First-principles data

compound & symmetry & case & method & remark & result \\
\hline
wurtzite BeO & P63mc & interstitial Pt & r2SCAN & - & Bader charge on Pt for defect charge state q = +4 1.50 e; Bader charge on Pt for defect charge state q = +3 1.10 e; Bader charge on Pt for defect charge state q = +2 0.72 e; Bader charge on Pt for defect charge state q = +1 0.18 e; Bader charge on Pt for defect charge state q = 0 -0.39 e; Bader charge on Pt for defect charge state q = -2 -1.67 e \\
rhombohedral NbLiO$_{3}$ & R3c & platinum on the niobium site (Pt$_{\mathrm{Nb}}$) & r2SCAN & this charge state isn't settled & Bader charge on Pt for defect charge state q = -3 1.26 e \\
CaF2 & Fm-3m & interstitial Pt & r2SCAN & - & Bader charge on Pt for defect charge state q = +1 0.60 e; Bader charge on Pt for defect charge state q = 0 -0.03 e; Bader charge on Pt for defect charge state q = -2 -1.25 e \\